Calculated properties

Cd4Te3Se (space group P-43m), +1.6% equibiaxial strain in (001), other strain components zero by PET-MAD-S 1.6 (machine-learned potential) → total energy per atom referenced to zero strain 4.381 meV per atom, mean in-plane normal stress in the tension-positive convention 1.266 GPa
Na2InBiI6 (sodium indium bismuth iodide) (space group R3), under biaxial strain of -1% in the (0001) plane by CHGNet 0.3.0 (machine-learned potential) → total energy per atom referenced to zero strain 0.183 meV per atom, mean in-plane normal stress in the tension-positive convention -0.066 GPa